## interstitial N at the coincidence interface of Pnma NiSi(010) with two sheets of graphene, most stable site, one solute atom per 1.13 nm², matched at 4:21 surface cells, rotated by 12.6°, graphene strained by 2.4% and 1%
r2SCAN+rVV10 results
remark: an idealized interface, with no sites tried inside the graphene
nearest Si neighbor distance of the N solute: 1.73 Å
nearest Ni neighbor distance of the N solute: 1.99 Å
Bader charge on the N solute atom: -2.00 e
Hirshfeld magnetic moment of the nitrogen solute: 0.00 Bohr magnetons
Voronoi polyhedral volume of the N solute atom: 13.2 Å³